[GGA-PBE] La2FeAlO6 (P4/mmm): lattice constant c = 3.811 Å, density = 6.790 g/cm³, mean distance to the nearest neighbour = 2.058 Å
[r2SCAN+D3(BJ)] Na2GeO3 (Cmc21), +0.75% biaxial strain in the (001) plane: mean electron mass = 0.43 electron masses
[GGA-PBEsol] ZrPI, ultrathin sheet: lowest optical phonon at the zone centre (negative if imaginary) = 88.85 cm⁻¹
[r²SCAN] ordered Hf0.75Zr0.25O2 (Amm2): volume = 11.1 Å³ per atom
[GGA-PBE] ordered PbS0.4Se0.6 (R-3m): density = 7.705 g/cm³, mean distance to the nearest neighbour = 3.057 Å, lattice constant a = 4.335 Å, lattice constant c = 53.12 Å, mean distance from the Pb site to its 6 nearest neighbours = 3.066 Å
[r²SCAN] Fe2Au3Ni3 (Pmmm): net moment = 1.10 μB per atom
[GGA-PBE] MoSeTe, ultrathin sheet, +2.4% biaxial strain in its plane (remark: doubtful): hole mass (harmonic mean over directions) = 0.607 m_e
[GGA-PBEsol] Ge2PBr, ultrathin sheet, -2% biaxial strain in its plane: lowest optical phonon at the zone centre (negative if imaginary) = 44.64 cm⁻¹
[HSE06@PBE] LiAlSn2P4 (I-4), at 6 GPa: calculated band gap = 2.02 eV
[GGA-PBEsol] AgCuAl2 (P-6m2), +3% biaxial strain in the (10-10) plane: volume = 15.3 Å³ per atom
[GGA-PBE] Fe3CoNi2 (C2/m), +3% biaxial strain in the (001) plane, other dimensions held: net moment = 1.80 μB per atom
[PET-OMat-S (machine-learned potential)] Al2GeSiO7 (Cm), -2.25% biaxial strain in the (001) plane: volume = 10.5 Å³ per atom
[LDA] BaAlSiH (P3m1), -0.5% biaxial strain in the (0001) plane: mean electron mass = 0.25 electron masses
[LDA] Sr2HfMnO6 (P4/mmm), started as P4/mmm (remark: not the ground state): net moment = 0.30 μB per atom
[PET-OMAD-S+D3(BJ) (machine-learned potential)] In2AlGaO6 (R3), +1.2% biaxial strain in the (0001) plane: energy relative to the unstrained cell = 3.883 meV/atom, mean in-plane stress, positive in tension = 4.798 GPa
[LAK] CuAl2-type Ta2Ni: density of states within about 0.2 eV of the Fermi level = 0.775 states/eV per atom
[rigid-ion Morse (force field)] Li2MgGeO4 (C2/m): volume = 8.9 Å³ per atom
[GGA-PBEsol] ZnV2O6 (C2): lattice constant b = 3.607 Å, lattice constant c = 6.736 Å, density = 3.652 g/cm³, mean distance to the nearest neighbour = 1.733 Å, β of the conventional cell = 95.25 °, shortest distance from Zn to its first shell of neighbours = 1.909 Å
[GGA-PBE] BAlN2 (P3m1) (remark: without LO-TO splitting): top optical phonon = 1124 cm⁻¹
[optB88-vdW] Pt3NiGeSi3 (Pm): volume = 15.3 Å³ per atom
[PET-MAD-S 1.6+D3(BJ) (machine-learned potential)] Li2PNbS6 (R3), +2% uniaxial strain along [1-100]: volume = 21.0 Å³ per atom
[r²SCAN] AgThCuS3 (Cmcm): hole mass (harmonic mean over directions) = 0.951 m_e
[rSCAN] rock-salt InN (Fm-3m), +0.8% uniaxial strain along [001]: energy relative to the unstrained cell = -0.248 meV/atom, uniaxial stress, positive in tension = 1.176 GPa
[PBE0@PBE] GaAl5P3As3 (P3m1), -1% biaxial strain in the (0001) plane: calculated band gap = 2.58 eV